According to r2SCAN+rVV10 with HSE06 band edges, a substitutional Ge impurity at the Zn site in zinc-blende ZnTe (remark: spin-orbit coupling matters here, and is left out) has a (+/2+) thermodynamic transition level above the valence band edge of 0.41 eV, a (+/2+) thermodynamic transition level below the conduction band edge of 1.92 eV, a (0/+) thermodynamic transition level above the valence band edge of 0.86 eV and a (0/+) thermodynamic transition level below the conduction band edge of 1.46 eV.
According to HSE06, substitutional N at the O site in amorphous Ga2O3 (at an O site originally bonded to Ga at 1.81 Å, Ga at 1.87 Å, Ga at 1.92 Å) (remark: a learned potential made the glass; not checked against measurements, and a related check on crystals missed; one site in one model) has a (-/+) thermodynamic transition level above the valence band edge of 1.86 eV.
In experiments on Si (Fd-3m), the defect level above the valence band is 0.41 eV (for O, acceptor, one of two levels). At the G0W0@r2SCAN + r2SCAN relaxation energies level, substitutional O in diamond cubic silicon [Fd-3m, No. 227] (remark: a less sure level; not converged with the cell's size; not checked against measurements) shows a (-/0) thermodynamic transition level above the valence band edge of 1.00 eV.
At the r2SCAN+rVV10 level, an adatom of Mo on free-standing monolayer MoS2 (2H) under 2% biaxial compression (remark: the same atoms are lower as another defect; such values missed their lab check) shows a (0/+) thermodynamic transition level above the valence band edge of 1.10 eV, a (0/+) thermodynamic transition level below the conduction band edge of 0.93 eV, a CTL (+1/0) w.r.t. vacuum of -5.00 eV, a (-/0) thermodynamic transition level above the valence band edge of 1.98 eV, a (-/0) thermodynamic transition level below the conduction band edge of 0.04 eV and a CTL (0/-1) w.r.t. vacuum of -4.12 eV.